GGA-PBE predicts that nickel monosilicide (NiSi) (P2<sub>1</sub>3) (lattice parameters set to RuSi values) has an average DOS within approximately ±0.2 eV of the Fermi level of 0.413 states/eV per atom, a G<sub>Hill</sub> of 23.80 GPa, a Hill Young's modulus E<sub>H</sub> of 56.35 GPa, a C<sub>11</sub> of 41.80 GPa, a C<sub>12</sub> of 23.62 GPa and a C<sub>44</sub> of 44.32 GPa. In experiments on NiSi (Pnma), the Young's modulus is 132 GPa (average in polycrystalline thin film).
GGA-PBE predicts that MnFePd<sub>6</sub> (P4/mmm) has an average DOS within approximately ±0.2 eV of the Fermi level of 0.747 states/eV per atom, a near-E<sub>F</sub> spin polarization of -18.47 % and a maximum local spin moment of 3.912 μB.